With r2SCAN meta-GGA, we obtain for HfTa5SnSb (Pmm2) an atomic volume of 19 Å³ per atom.